Calculated properties

crystal & symmetry & theory & result & experiment \\
\hline
Nd2O2Se & P-3m1 & r2SCAN meta-GGA & D_calc 6.78 g cm⁻³; formation energy ΔEcp relative to the most competing phases -119 meV per atom & - \\
LaPdGe (lanthanum palladium germanide) & I41md, no. 109 & GGA-PBEsol & D_calc 7.85 g cm⁻³; DOS at the Fermi level 0.59 per eV per atom & - \\
LiTh4Sb2Te3 & R-3m, no. 166 & r²SCAN+rVV10 & D_calc 8.35 g cm⁻³; formation energy ΔEcp relative to the most competing phases 29 meV per atom; crystal binding energy relative to isolated atoms 5.20 eV per atom; DOS at the Fermi level 0.66 per eV per atom & - \\
BiSeI & P3m1, no. 156 & r²SCAN+rVV10 & D_calc 6.62 g cm⁻³; formation energy ΔEcp relative to the most competing phases 8 meV per atom; crystal binding energy relative to isolated atoms 2.72 eV per atom & BiSeI (Pnma): density 7.16 g/cm³ (298 K, X-ray) \\
Li2IrGa & F-43m & GGA-PBE & D_calc 8.52 g cm⁻³; formation energy ΔEcp relative to the most competing phases -85 meV per atom; crystal binding energy relative to isolated atoms 3.71 eV per atom; DOS at the Fermi level 0.29 per eV per atom & - \\
LiSb2Te4 & R3m, no. 160 & r2SCAN meta-GGA & D_calc 6.05 g cm⁻³; formation energy ΔEcp relative to the most competing phases 134 meV per atom; crystal binding energy relative to isolated atoms 2.46 eV per atom; DOS at the Fermi level 0.66 per eV per atom & - \\
LiPd2Pb intermetallic & Fm-3m, no. 225 & GGA-PBE & D_calc 10.35 g cm⁻³; formation energy ΔEcp relative to the most competing phases -46 meV per atom; crystal binding energy relative to isolated atoms 3.40 eV per atom; DOS at the Fermi level 0.43 per eV per atom & - \\
Ra2PdAu intermetallic & Fm-3m, no. 225 & r2SCAN meta-GGA & D_calc 9.52 g cm⁻³; crystal binding energy relative to isolated atoms 3.15 eV per atom; DOS at the Fermi level 0.468 per eV per atom & - \\
TlCuBeSe2 (thallium copper beryllium selenide) & Pmc21, no. 26 & r²SCAN+rVV10 & D_calc 7.34 g cm⁻³; formation energy ΔEcp relative to the most competing phases 143 meV per atom; crystal binding energy relative to isolated atoms 3.58 eV per atom & - \\
CdAl2Se4 & I-42m & r²SCAN+rVV10 & D_calc 4.53 g cm⁻³; crystal binding energy relative to isolated atoms 3.74 eV per atom & CdAl2Se4 (defect chalcopyrite, I-4): density 4.54 g/cm³ \\
RbI7 (rubidium iodide) & P21/c, no. 14 & r²SCAN+rVV10 & D_calc 4.39 g cm⁻³; crystal binding energy relative to isolated atoms 1.78 eV per atom & - \\
ZnGeF6 & R-3, no. 148 & r2SCAN meta-GGA & D_calc 4.44 g cm⁻³; formation energy ΔEcp relative to the most competing phases -102 meV per atom; crystal binding energy relative to isolated atoms 3.98 eV per atom & - \\